Simulation summary

With r2SCAN, we obtain for tristrontium magnesium disilicate (C2/c) a one-dimensional r.m.s. amplitude of vibration of strontium atoms at 298 K of 0.091 Å, a one-dimensional r.m.s. amplitude of vibration of magnesium atoms at 298 K of 0.074 Å, a one-dimensional r.m.s. amplitude of vibration of silicon atoms at 298 K of 0.064 Å and a one-dimensional r.m.s. amplitude of vibration of oxygen atoms at 298 K of 0.097 Å.
Calculations on Ba2 In1 S5 Sc1 (Cmc2_1) with r²SCAN+rVV10 and r²SCAN yield a stiffness matrix element C44 of 26.0 GPa, a stiffness matrix element C55 of 35.7 GPa and a stiffness matrix element C66 of 30.9 GPa.
With HSE06 + SOC, we obtain for holes in Cd2 Cl1 P3 (C2/c) a maximum PF/τ at 300 K of 5.8 ×10¹⁰ W/(m K² s), a maximum PF/τ at 600 K of 18 ×10¹⁰ W/(m K² s) and a maximum PF/τ at 900 K of 29 ×10¹⁰ W/(m K² s).
With r²SCAN+U, we obtain for h-iron(II,III) oxide (Cmcm) a one-dimensional r.m.s. amplitude of vibration of iron atoms at 298 K of 0.076 Å and a one-dimensional r.m.s. amplitude of vibration of oxygen atoms at 298 K of 0.076 Å.
With r2SCAN, we obtain for Ca1 N4 Si2 Zn1 (I-4) a frequency of the most intense IR-active phonon of 704 1/cm, an IR intensity of the most intense mode of 2950 km/mol, a summed IR intensity ΣI_IR of 9131 km/mol and a highest polar longitudinal optical phonon frequency of 999 1/cm.
Calculations on ruthenium monoboride (Immm) with r2SCAN yield a Ru phonon band center of 221 1/cm and a B phonon band center of 556 1/cm.
With r²SCAN+rVV10, we obtain for tungsten sulfoselenide (P-3m1) a W phonon band center of 172 1/cm, a Se phonon band center of 207 1/cm and a S phonon band center of 329 1/cm.
With r2SCAN, we obtain for Hf2ZrPt4Sb4 (I-42m) (remark: signs depend on the cell's orientation) a piezoelectric stress coefficient e14 of 0.04 C m⁻² and a piezoelectric stress coefficient e36 of 0.07 C m⁻².
With r²SCAN+rVV10, we obtain for O1 Se4 Sr5 (I4) (remark: without LO-TO splitting) a highest-frequency Γ mode without LO–TO splitting of 293 1/cm.
Calculations on Se3 Sr2 (C2/c) with HSE06 yield an ε_∞ of 6.65, an optical refractive index of 2.58, an optical anisotropy Δn of 0.957, an optical reflectivity at photon energies below E_g of 0.195 and a high-frequency polarizability α_∞ of 22.0 Å³ per formula unit.
Calculations on ordered Mg0.75Hg0.25O (Cmmm) with r2SCAN yield a one-dimensional r.m.s. amplitude of vibration of magnesium atoms at 0 K of 0.052 Å, a one-dimensional r.m.s. amplitude of vibration of mercury atoms at 0 K of 0.031 Å and a one-dimensional r.m.s. amplitude of vibration of oxygen atoms at 0 K of 0.058 Å.
Calculations on holes in ordered CdTe0.5Se0.5 (P-4m2) with r²SCAN + SOC (remark: The undoped crystal's own electrons and holes change the coefficient by 10 μV/K or more up to 10¹⁸ per cm³ at 900 K, and the second set's often at heavier doping and lower temperature too. Those values hang on the gap, and on giving electrons and holes the same relaxation time. r2SCAN usually makes a gap too narrow. HSE06 gives these bands a gap of 1.11 eV) yield a Seebeck coefficient at 900 K and a carrier concentration of 1e+18 cm⁻³ of 468 μV K⁻¹, a Seebeck coefficient at 900 K and a carrier concentration of 1e+19 cm⁻³ of 445 μV K⁻¹, a Seebeck coefficient at 900 K and a carrier concentration of 1e+20 cm⁻³ of 259 μV K⁻¹ and a Seebeck coefficient at 900 K and a carrier concentration of 1e+21 cm⁻³ of 115 μV K⁻¹.